Simulation summary

r²SCAN+rVV10 gives hexagonal NiRhP (10-10) (P-62m) (5.1 Å thick film) a density of electronic states g(E) within roughly 0.2 eV on either side of the Fermi level of 0.672 states/eV per atom.
BEEF-vdW predicts that tetragonal FeTa5 (110) (P4/mmm) (9.0 Å thick film) has a density of electronic states g(E) within roughly 0.2 eV on either side of the Fermi level of 1.054 states/eV per atom, a spin polarisation near the Fermi level of 1.85 % and a largest local magnetic moment (spin contribution) of 1.081 μB.
DFT-PBEsol predicts that trigonal NiCoFeMn (11-20) (P3m1) (3.7 Å thick film) (remark: doubtful: the cells may differ in a second way, such as a distortion that only some of them made, so their differences needn't come from the stated change) has a density of electronic states g(E) within roughly 0.2 eV on either side of the Fermi level of 1.067 states/eV per atom, a spin polarisation near the Fermi level of -59.06 % and a largest local magnetic moment (spin contribution) of 3.821 μB.
vdW-DF-cx predicts that tetragonal AuTi2 (I4/mmm) has a density of electronic states g(E) within roughly 0.2 eV on either side of the Fermi level of 0.512 states/eV per atom and an average band velocity magnitude at EF of 3.760 10⁵ m/s.
r²SCAN+SOC predicts that tetragonal Mo2NbTa3 (110) (P4/mmm) (4.5 Å thick film) has a density of electronic states g(E) within roughly 0.2 eV on either side of the Fermi level of 1.244 states/eV per atom.
SG4 predicts that tetragonal Tl2Pd (101) (I4/mcm) (8.7 Å thick film) has a density of electronic states g(E) within roughly 0.2 eV on either side of the Fermi level of 0.541 states/eV per atom.
SOGGA gives a slab model of the (010) surface of Sc3Sb2Te (approx. thickness: 12 Å, orientation: {110} (parent cubic basis), substitution: Bi for outermost Sb) a density of electronic states g(E) within roughly 0.2 eV on either side of the Fermi level of 0.678 states/eV per atom.
DFT-PBEsol predicts that a slab model of the (001) surface of Pt2Fe3 (approx. thickness: 9 Å, orientation: {100} (parent cubic basis), substitution: Co for outermost Fe) has a density of electronic states g(E) within roughly 0.2 eV on either side of the Fermi level of 1.325 states/eV per atom, a spin polarisation near the Fermi level of -72.91 % and a largest local magnetic moment (spin contribution) of 2.838 μB.